First-principles data

HSE06 predicts that the H-vacancy pair (H_i–Vac_N) in β-N4Si3 (space group #176) (charge -3, spin 1/2, on the N site with 3 Si at a mean 1.74 Å, about Cs symmetry, nucleus: N with 3 Si at 1.71 to 1.83 Å, 3.63 Å from the atom with the most spin, mean of 2 alike) has a nitrogen-14 hyperfine interaction tensor eigenvalue closest to zero of 32.6 MHz, an intermediate-magnitude principal value of the ¹⁴N hyperfine tensor of 32.8 MHz, a ¹⁴N hyperfine A-tensor eigenvalue with the largest absolute value of 36.6 MHz and a core spin-polarisation contribution to the ¹⁴N Fermi contact term of -0.50 MHz.